Computed values

We ran BEEF-vdW on Li4SrBi2 (space group R-3m) and found that its heat of formation is -0.65 eV/atom.